According to r²SCAN+rVV10, wurtzite GaN alloyed with B at 25% of the cation sites (0 GPa, one Ga₃₆B₁₂N₄₈ quasirandom supercell, spatially uniform +P to −P switching through P6_3/mmc) (remark: this method missed its lab check; real films switch at far lower fields) has an intrinsic coercive field from the path's steepest slope (forward) of 29.1 MV/cm and an intrinsic coercive field from the path's steepest slope (backward) of 31.6 MV/cm.

At the r²SCAN+rVV10 with PBEsol's Born charges and ε∞ level, SrTiO₃ perovskite ((111) film clamped to the lattice of LaNiO3, space group C2/m, pseudocubic axes a ≤ b ≤ c, single domain at 0 K and fixed strain) (remark: this method missed its lab check; functionals disagree over twofold along one direction; omits the quantum motion that keeps real SrTiO3 non-polar) shows a mean static permittivity of 248, a static permittivity normal to the film of 388, a static permittivity along a of 245, a static permittivity along b of 249 and a static permittivity along c of 249.

According to HSE06 on r²SCAN geometries, an O atom (bonded to 1 In and 3 Zn; 2.79 Å from the defect) at an O vacancy holding one H (charge -1; as H on metal; the missing O was bonded to 2 Ga and 2 Zn; nearest metals Ga at 1.3 Å, Zn at 1.8 Å, Zn at 2.0 Å, Zn at 3.1 Å and Ga at 3.6 Å) in amorphous In-Ga-Zn-O (In:Ga:Zn = 1:3:6) (remark: such values missed their lab check; a learned potential made the glass; metals trap two of the electrons, and in HSE06 such forms are almost never as stable as charge +1; includes a lasting rearrangement of the glass) has a quadrupole coupling C_Q of ¹⁷O of 3.89 MHz.

At the r2SCAN level, scandium on an indium site at an antiphase domain boundary lying on (110) in indium arsenide (space group F-43m) (with an in-plane translation away from the ideal structure, q = 0) shows a Bader charge of Sc (on the site nearest the fault plane) of 1.61 e, a distance from Sc to its nearest atom (on the site nearest the fault plane) of 2.603 Å, a Bader charge of Sc (far from the fault) of 1.69 e, a distance from Sc to its nearest atom (far from the fault) of 2.634 Å and a relaxation volume (far from the fault) of -0.2 Å³.

According to HSE06 on r²SCAN geometries, a Zn atom (bonded to 4 O at 1.94 to 2.03 Å) (the higher in coupling of 2 such) in a-In-Zn-O (cation ratio In:Zn = 1:3) (melt-quench model no. 1, without defects) (remark: such values missed their lab check; a learned potential made the glass) has a quadrupole coupling C_Q of ⁶⁷Zn of 20.4 MHz.

According to HSE06 on r²SCAN geometries, an O atom (bonded to 3 In and 1 Zn; 3.11 Å from the defect) at an O vacancy holding two H (charge +2; as one H on metal and a hydroxyl; the missing O was bonded to 2 In and 1 Zn; nearest metals In at 2.0 Å, In at 2.3 Å, Zn at 2.7 Å, Ga at 3.4 Å and Ga at 3.6 Å) in amorphous InGaZnO₄ (a-InGaZnO₄) (remark: such values missed their lab check; a learned potential made the glass; the structure isn't a minimum in HSE06) has a quadrupole coupling C_Q of ¹⁷O of -1.43 MHz.

According to LAK on r²SCAN geometries, an In atom (bonded to 6 O at 2.17 to 2.22 Å) in amorphous In-Ga-Zn-O (In:Ga:Zn = 2:2:1) (melt-quench model no. 7, without defects) (remark: such values missed their lab check, which had only other elements; a learned potential made the glass) has a quadrupole coupling C_Q of ¹¹⁵In of -54 MHz.

At the PBEsol level, Cl substituting for O in a TiN(001)/monoclinic ZrO₂(010)/TiN(001) stack (2.3 Å from the terminating plane of the electrode at interface 1, local bonding 1 Ti + 2 Zr, density per area 9.2×10¹³ cm⁻²) (remark: one site in one model; includes another atom's leaving its site) shows a number of Bader electrons that the electrode gains from the defect of 0.37 and a Bader charge of the Cl atom of -0.69 e.

According to r²SCAN+rVV10, a surface O atom (bonded to 2 H and Hf; donating an H bond to O; level with the adsorbate-free surface's top heavy atom) beside reacted HfCl4 (split into Cl3Hf (on Hf and O) and Cl (on Hf)) on monoclinic HfO₂(-111) hydroxylated to 2.3 bridged and 2.3 terminal OH groups/nm² (at a coverage of 0.76/nm²) (remark: other products may be lower) has a shortest bond length O-H of 0.96 Å, a longest bond length O-H of 1.00 Å, a bond length O-Hf of 2.25 Å and a hydrogen-bond length from H to its acceptor (donated to O) of 1.66 Å.

According to r²SCAN with HSE06 band edges, Ba on Ga's site in zinc-blende GaAs (space group F-43m) (remark: not converged with the cell's size; spin-orbit coupling matters here, and is left out; this method missed its lab check) has a transition level above valence band (+1/0) of 0.24 eV and a transition level below conduction band (+1/0) of 1.12 eV.

According to HSE06 + Boltzmann transport with a constant mean free path, monoclinic NbTe2 (space group C2/m) (r2SCAN structure, axes b < c < a) (remark: the same calculation in r2SCAN missed its lab check; without dispersion, so weakly bound layers or chains may lie too far apart; so anisotropic that a polycrystal's value can lie far from the mean) has an ordinary weak-field Hall coefficient at 295 K (negative if electron-like) (averaged over directions) of 1.21 ×10⁻¹⁰ m³/C.

According to PBE0-D3(BJ)//ωB97X-D3(BJ), the gas-phase dissociative ionization e⁻ + ZnMe(NiPr2) → Zn(NiPr2)⁺ + CH3 + 2 e⁻ (remark: not checked against measurements; a ground state's spin is unsure) has a thermochemical threshold energy at 0 K of 9.99 eV.

At the RPBE//rev-vdW-DF2 level, RhCp(CO)2 adsorbed on Rh(211) (remark: the same calculation in rev-vdW-DF2 missed its lab check; a bond is so stretched that an adsorbate may be little more than its pieces) shows an adsorption energy (negative if bound) of -2.58 eV and a formation energy (against Rh(s), CH4(g), H2O(g) and H2(g)) of 8.01 eV.

At the PBE0-D3(BJ)//ωB97X-D3(BJ) level, the gas-phase dissociative electron attachment e⁻ + SiCpCl2 → SiCl2 + Cp⁻ (remark: not checked against measurements) shows a thermochemical threshold energy at 0 K of -0.32 eV.

At the r²SCAN+rVV10//rev-vdW-DF2 level, CH₄(ads) on Si-terminated TiSi₂(111), C54 phase (remark: the same calculation in rev-vdW-DF2 missed its lab check) shows an adsorption energy (negative if bound) of -0.13 eV.

According to collision-limit rate theory on CCSD(T)//ωB97X-D3(BJ), the gas-phase ligand exchange CoCp(CO)2 + AlH3 → CoH(CO)2 + AlH2Cp (remark: not checked against measurements; no saddle was found, and the real rate may be far lower; one step's saddle wasn't found in DFT; needs a change of spin, so may be far slower) has a log10 of an upper bound on the rate constant in cm³ molecule⁻¹ s⁻¹ (100 °C, triplet path, high-pressure limit) of -35.7, a log10 of an upper bound on the rate constant in cm³ molecule⁻¹ s⁻¹ (200 °C, triplet path, high-pressure limit) of -29.4, a log10 of an upper bound on the rate constant in cm³ molecule⁻¹ s⁻¹ (300 °C, triplet path, high-pressure limit) of -25.2 and a log10 of an upper bound on the rate constant in cm³ molecule⁻¹ s⁻¹ (400 °C, triplet path, high-pressure limit) of -22.3.

According to HSE06, YAu2Si2 (space group I4/mmm) (r2SCAN structure) has a mean Fermi velocity of 9.75 ×10⁵ m/s.

At the r²SCAN+rVV10 level, non-polar orthorhombic (Pbcn) HfO2 with Zr on 50% of the cation sites, with the dopants filling adjacent cation planes in turn, normal to the polar phase's b axis (stress-free, Hf16Zr16O64 cell) (remark: not checked against measurements) shows an energy relative to the polar Pca21 phase of 87.7 meV per formula unit.

According to optB88-vdW//rev-vdW-DF2, the reaction Mo((CH3)3CN)2(N(CH3)2)2* → Mo((CH3)3CN)2(CH3NCH2)(N(CH3)2)* + H* on Mo(110) precovered with 9.1 H per nm² (1.75 nm² of surface per periodic cell) (remark: the same calculation in rev-vdW-DF2 missed its lab check on clean surfaces' barriers) has an activation barrier from the adsorbed reactant of 0.47 eV, an energy of the transition state relative to the gas-phase reactant of -3.73 eV and an energy of the transition state less that on the clean surface, both relative to the gas of 0.46 eV.

At the binary-encounter-Bethe (BEB) theory on Hartree-Fock orbitals with an ωB97M-V threshold level, gaseous GaCl3(AsH3) (name: (arsine)trichlorogallium) (remark: not checked against measurements) shows a total electron-impact ionization cross section at 100 eV of 15.7 Å², a total electron-impact ionization cross section at 200 eV of 12.2 Å², a total electron-impact ionization cross section at 500 eV of 7.18 Å² and a total electron-impact ionization cross section at 1000 eV of 4.39 Å².

According to rev-vdW-DF2//r²SCAN+rVV10, the reaction [C4H9O3P]H* + Hf(NMe2)4 → [C4H9O3P]Hf(NMe2)3* + HNMe2 (Hf(NMe2)4 = tetrakis(dimethylamido)hafnium) at a full inhibitor layer of butylphosphonic acid (bound by BuPO3H2 + OH* → PC4H10O3* + H2O; 4.7 per nm²) on amorphous Ta2O5 with 4.7 OH per nm² (1.27 nm² cell) (remark: not checked against measurements; one patch of a glass that a learned potential made; the slab has a lower form) has a reaction energy (from the separated reactants to the adsorbed products) of 0.68 eV.

According to r²SCAN+rVV10, wurtzite AlN with Yb on 16.7% of the cation sites (stress-free, one quasi-random Al40Yb8N48 cell, uniform polarization reversal through the layered hexagonal structure) has a mean travel of the anions relative to the cations of 1.142 Å and an effective charge of an anion over its travel of -2.99 e.

According to ωB97M-V//ωB97X-D3(BJ), gaseous BFCl (name: chlorofluoroboron) has a B 2s share of the orbital emptied by vertical ionization of 37 %, a B 2p share of the orbital emptied by vertical ionization of 29 %, a Cl 3p share of the orbital emptied by vertical ionization of 17 %, a F 2p share of the orbital emptied by vertical ionization of 8 %, a share of the orbital emptied by vertical ionization that lies outside the free atoms' occupied shells of 9 % and a root-mean-square radius of the orbital emptied by vertical ionization of 1.5 Å.

At the RPBE-D3//r²SCAN+rVV10 level, OH adsorbed on amorphous SiO2 with 4.1 OH per nm² (molecularly adsorbed at 0.69 per nm²) (remark: the same calculation in r2SCAN+rVV10 missed its lab check; distant slab atoms move, so it may depend on the cell's size; one small patch, and a learned potential made the glass; the surface is metastable, as it has a lower form; a bond of the surface opens) shows an adsorption energy (negative if bound) of -1.01 eV.